Crystal & Symmetry & Case & Functional & Remark & Result \\
\hline
triclinic HgCu2SiS2TeSe & P1 & -4.5% biaxial strain in the (001) plane, other dimensions held & PET-OMAD-S (machine-learned potential) & - & energy relative to the unstrained structure 44.09 meV atom⁻¹; average in-plane stress (tensile positive) -7.917 GPa \\
orthorhombic MoO3 & Cmcm & +1% uniaxial strain along [010], other dimensions held & rev-vdW-DF2 & - & energy relative to the unstrained structure -0.089 meV atom⁻¹; tension-positive uniaxial stress 0.250 GPa \\
orthorhombic HfBa2STe2Se & Immm & +1.6% biaxial strain in the (010) plane & DFT-PBEsol & - & energy relative to the unstrained structure 4.831 meV atom⁻¹; average in-plane stress (tensile positive) 1.602 GPa \\
orthorhombic ordered Mg0.2Cd0.4Hg0.4Te & Imm2 & +4.5% biaxial strain in the (001) plane & DFT-PBEsol & - & energy relative to the unstrained structure 14.93 meV atom⁻¹; average in-plane stress (tensile positive) 1.524 GPa \\
V2NiAl2B2 & Cmmm & -2% biaxial strain in the (001) plane & MACE-MPA-0 (machine-learned potential) & - & energy relative to the unstrained structure 9.132 meV atom⁻¹; average in-plane stress (tensile positive) -6.812 GPa \\
rhombohedral Sb8S9 & R-3m & -1.6% uniaxial strain along [1-100] & optPBE-vdW & - & energy relative to the unstrained structure 1.351 meV atom⁻¹; tension-positive uniaxial stress -1.011 GPa \\
V3Cr5 & P4/mmm & -1% biaxial strain in the (110) plane & SevenNet-0 (machine-learned potential) & - & energy relative to the unstrained structure -0.031 meV atom⁻¹; average in-plane stress (tensile positive) 0.442 GPa \\
orthorhombic Sc4La4Ge4CN & Cmmm & +0.8% uniaxial strain along [100] & PET-OMat-S (machine-learned potential) & - & energy relative to the unstrained structure 0.758 meV atom⁻¹; tension-positive uniaxial stress 1.327 GPa \\
RuWO5 & Amm2 & +1.5% biaxial strain in the (100) plane & DFT-r2SCAN & doubtful & energy relative to the unstrained structure 8.370 meV atom⁻¹ \\
orthorhombic IrRuY & Imma & -1.2% biaxial strain in the (001) plane & DFT-PBEsol & - & energy relative to the unstrained structure 3.787 meV atom⁻¹; average in-plane stress (tensile positive) -2.832 GPa \\
tetradymite (Bi2Te2S) & - & +4.5% shear strain between [1-100] and [0001] & BEEF-vdW & - & energy relative to the unstrained structure 1.289 meV atom⁻¹; τ_shear 0.220 GPa \\
orthorhombic Al6Fe5 & Immm & +1% biaxial strain in the (010) plane, other dimensions held & PET-OMat-S (machine-learned potential) & - & energy relative to the unstrained structure 2.475 meV atom⁻¹; average in-plane stress (tensile positive) 3.056 GPa \\
Zr4Pd4In2BiSb & I-4 & +1.5% biaxial strain in the (001) plane, other dimensions held & PET-OMAD-S (machine-learned potential) & - & energy relative to the unstrained structure 7.495 meV atom⁻¹; average in-plane stress (tensile positive) 3.632 GPa \\
orthorhombic CuBaO2 & Cmmm & +0.8% uniaxial strain along [010] & BEEF-vdW & - & energy relative to the unstrained structure 0.567 meV atom⁻¹; tension-positive uniaxial stress 1.547 GPa \\
orthorhombic Al2PtCo3Ir2 & Pmmm & -0.5% biaxial strain in the (001) plane & PET-OMat-S (machine-learned potential) & - & energy relative to the unstrained structure 0.461 meV atom⁻¹; average in-plane stress (tensile positive) -1.182 GPa \\
Ti3GaC & Pm-3m & -3% biaxial strain in the (001) plane & PET-OMat-S (machine-learned potential) & - & energy relative to the unstrained structure 29.29 meV atom⁻¹; average in-plane stress (tensile positive) -11.49 GPa \\
cubic double perovskite NbAlSr2O6 & - & -1.5% biaxial strain in the (001) plane & PET-OMat-S (machine-learned potential) & - & energy relative to the unstrained structure 5.620 meV atom⁻¹; average in-plane stress (tensile positive) -5.005 GPa \\
tetragonal Cu2Ni5V & I4/mmm & +1.2% biaxial strain in the (001) plane & MACE-MPA-0 (machine-learned potential) & - & energy relative to the unstrained structure 2.549 meV atom⁻¹; average in-plane stress (tensile positive) 2.925 GPa \\
alpha2-AlTi3 & - & -0.5% biaxial strain in the (11-20) plane & EAM (force field) & - & energy relative to the unstrained structure 0.591 meV atom⁻¹; average in-plane stress (tensile positive) -1.081 GPa \\
cubic Laves phase Cr2Nb & - & +1% uniaxial strain along [110] & SevenNet-0 (machine-learned potential) & - & energy relative to the unstrained structure 0.288 meV atom⁻¹; tension-positive uniaxial stress 0.684 GPa \\
monoclinic Al2GaP3 & Cc & -2% uniaxial strain along [100] & SevenNet-0 (machine-learned potential) & - & energy relative to the unstrained structure 2.182 meV atom⁻¹; tension-positive uniaxial stress -1.683 GPa \\
orthorhombic NiFe2 & Immm & +2% biaxial strain in the (010) plane & MACE-MPA-0 (machine-learned potential) & - & energy relative to the unstrained structure 2.252 meV atom⁻¹; average in-plane stress (tensile positive) 1.180 GPa \\
orthorhombic Cu3Pt6WMo2 & Cmmm & -1% biaxial strain in the (001) plane & EAM (force field) & - & energy relative to the unstrained structure 1.095 meV atom⁻¹; average in-plane stress (tensile positive) -1.242 GPa \\
tetragonal ZnPt3Sc4 & P4/mmm & +1.6% biaxial strain in the (001) plane, other dimensions held & SG4 & doubtful & energy relative to the unstrained structure 7.705 meV atom⁻¹ \\
cubic SnTe2 & Pa-3 & +1.5% biaxial strain in the (111) plane & DFT-HSE06 & - & energy relative to the unstrained structure 0.920 meV atom⁻¹; average in-plane stress (tensile positive) 0.296 GPa \\
rock-salt SrO & Fm-3m & +1% biaxial strain in the (110) plane & rigid-ion Morse (force field) & - & energy relative to the unstrained structure 1.449 meV atom⁻¹; average in-plane stress (tensile positive) 1.345 GPa \\
chalcopyrite GaAgTe2 & - & +0.5% biaxial strain in the (001) plane & DFT-PBEsol & - & energy relative to the unstrained structure 0.204 meV atom⁻¹; average in-plane stress (tensile positive) 0.258 GPa \\
cubic SrTiO3 & Pm-3m & +2.4% biaxial strain in the (111) plane & DFT-r2SCAN & - & energy relative to the unstrained structure 16.17 meV atom⁻¹; average in-plane stress (tensile positive) 8.763 GPa \\
Cd6S2Se3Te & Cm & -1.6% biaxial strain in the (001) plane & DFT-PBEsol & - & energy relative to the unstrained structure 2.773 meV atom⁻¹; average in-plane stress (tensile positive) -0.978 GPa \\
Zr4SnC2Se & P-6m2 & -2.25% biaxial strain in the (0001) plane, other dimensions held & SevenNet-l3i5 (machine-learned potential) & - & energy relative to the unstrained structure 18.46 meV atom⁻¹; average in-plane stress (tensile positive) -7.929 GPa \\
monoclinic Mn2BeMgTe4 & Cm & +1.5% uniaxial strain along [010] & SevenNet-l3i5 (machine-learned potential) & doubtful & energy relative to the unstrained structure 0.771 meV atom⁻¹; tension-positive uniaxial stress 0.542 GPa \\
triclinic Ag2SrGeS2Se2 & P1 & -3% biaxial strain in the (010) plane & DFT-r2SCAN & - & energy relative to the unstrained structure 8.071 meV atom⁻¹; average in-plane stress (tensile positive) -1.711 GPa \\